Task: estimate the PBEsol result for the (100) surface plane of Au5Ag2Al (Pbam, orthorhombic) (14.0 Å film) (remark: doubtful).
Answer: DOS near E_F (about ±0.2 eV) 0.252 states/eV per atom

Task: estimate the WC result for the (10-11) surface of SrCaSn6 (R-3m) (11.5 Å film).
Answer: DOS near E_F (about ±0.2 eV) 0.393 states/eV per atom